We ran HSE06 on r2SCAN geometries on an O atom (bonded to 1 In, 1 Ga and 1 Zn at 1.85 to 2.03 Å) in amorphous InGaZnO_x (In/Ga/Zn molar ratio 3/2/1) (quenched, defect-free, sample ID 6) (remark: such values missed their lab check; a learned potential made the glass) and found that its nuclear quadrupole coupling constant C_Q of ¹⁷O is 5.83 MHz.
When La,H-codoped polar orthorhombic HfO2 (Pca2₁) with La on 6.25% of cation sites and H on 3.12% of anion sites (zero stress, single Hf30La2O62H2 SQS cell, homogeneous polarization switching with polar and spacer layers interchanged) is calculated with HSE06 on r2SCAN+rVV10 geometries, the computed electronic band gap (at the transition state) is 6.10 eV.
When the CO/Ir(100) adsorption system is calculated with optB88-vdW//rev-vdW-DF2 (remark: the same calculation in rev-vdW-DF2 missed its lab check on binding energies), the harmonic Gibbs free energy of adsorption at 10 Pa and 200 °C is -1.06 eV, the harmonic Gibbs free energy of adsorption at 10 Pa and 300 °C is -0.83 eV and the harmonic Gibbs free energy of adsorption at 10 Pa and 400 °C is -0.61 eV.
We ran PW6B95-D3(BJ)//ωB97X-D3(BJ) on the homogeneous gas-phase protolytic reaction between BCl3 and PH3 producing BCl2PH2 and HCl (remark: the same calculation in ωB97M-V missed its lab check on activation energies) and found that its activation enthalpy ΔH‡ at 298 K for the singlet pathway from isolated reactants is 128.2 kJ mol⁻¹.
When SiH2Cl2 adsorbed on bare 4H-SiC(11-20) (coverage 0.93 per nm², intact) is calculated with RPBE-D3//r2SCAN+rVV10 (remark: the same calculation in r2SCAN+rVV10 missed its lab check; at best metastable, as a reacted form is lower in r2SCAN+rVV10), the adsorbate binding energy E_b (more negative = stronger binding) is -0.66 eV.
We ran rev-vdW-DF2 on a single V adatom on bare RuAl(110) (remark: functionals disagree on its spin) and found that its nearest-neighbour distance to Ru at the preferred adsorption site is 2.18 Å, its perpendicular height over the clean surface's highest atom, in the most favorable site is 1.57 Å, its Bader charge in the most favourable adsorption site is 0.36 e and its size of the adatom's Hirshfeld spin moment at its lowest-energy binding site is 0.00 μ_B.
We ran rev-vdW-DF2 with HSE06 band edges on Cr on Al's site in YAG (Y3Al5O12) (space group Ia-3d) (on the 16a site with 6 O neighbours at a mean 1.92 Å, with the pure elements as reservoirs) (remark: not checked against measurements) and found that its formation energy with the Fermi level at midgap is 2.81 eV and its energetically most favorable charge state, Fermi level halfway between VBM and CBM is 0.00 e.
We ran one-shot HSE06 on r2SCAN+rVV10 orbitals and geometries on a free-standing (111) slab of monoclinic (P21/c) HfO2 with 5 cation layers (HCl adsorbed on both faces, 3 per 49 Å² on each) (remark: not checked against measurements) and found that its surface energy γ (mean of both faces, relative to the crystal and free HCl at 0 K) is 0.08 J m-2 and its total energy referenced to the bulk monoclinic (P21/c) crystal and isolated HCl molecules at T = 0 K is 24.4 meV per cation.